an unsupported 2-cation-layer Hf₀.₅Zr₀.₅O₂ (010) slab cleaved from the monoclinic P21/c phase (Hf and Zr in alternate planes, bare) was studied in r²SCAN+rVV10 (remark: not checked against measurements; it may have no barrier to the lower form; only metastable; the k-mesh can miss a band edge), where its EA (bulk band edge, higher-vacuum-level surface) equals 3.44 eV and its electron affinity χ of the lower-E_vac face, referenced to the bulk conduction band minimum equals 3.19 eV.

an unsupported 6-cation-layer ZrO₂ (100) slab cleaved from the monoclinic P21/c phase (at +3% biaxial strain, bare) was studied in HSE06 on r²SCAN+rVV10 geometries (remark: not checked against measurements; the k-mesh can miss a band edge), where its electron affinity from the bulk CBM, averaged over both surfaces equals 3.47 eV.

Within r²SCAN+rVV10, a Pca2_1 HfO₂ (011) slab in vacuum (8 cation layers) (polar axis c, 1×2 cell, with 3 × (OH⁻ added on the positive face and H⁺ added on the negative face) per 74 Å² cell) (remark: not checked against measurements; it may have no barrier to the lower form; sensitive to the arrangement of H; only metastable; the k-mesh can miss a band edge) is found to have a bulk-referenced electron affinity (positive polarization face) of 3.16 eV and an electron affinity from the bulk CBM at the negative polar surface of 0.93 eV.